Calculated properties

| Formula | Case | Theory | Remark | Relative enthalpy at 298 K (vs. separated reactants) [kJ mol⁻¹] |
|---|---|---|---|---|
| product complex of the gas-phase ligand exchange Ir(EtCp)(chd) + Al(CH3)3 → Ir(CH3)(chd) + Al(EtCp)(CH3)2 | singlet; chd: 1,3-cyclohexadiene | PW6B95-D3(BJ)//ωB97X-D3(BJ) | not checked against measurements | 25.6 |
| reactant complex of the gas-phase oxidative addition IrCp(CO) + SiH2Cl2 → Ir(SiH2Cl)CpCl(CO) | triplet state | PBE0-D3(BJ)//ωB97X-D3(BJ) | not checked against measurements; strong spin-orbit coupling is left out | -25.1 |